| crystal | symmetry | system | method | remark | result |
|---|---|---|---|---|---|
| Ta2O5 | Cmmm | substitutional Mo on the Ta site (MoTa), 8.33% Mo substitution | DFT (r2SCAN) | doubtful | largest local spin magnetic moment μ_spin 0.574 μ_B |
| Hf3Ge2 | P4/mbm | Ta substituting for Hf (6-fold site), 16.7% Ta | DFT (r2SCAN) | - | lattice parameter along the a axis 7.084 angstrom; lattice parameter c 3.642 angstrom; average of the 6 shortest interatomic distances from the doping site 2.751 angstrom; ΔV_atom/V_atom -2.534 % |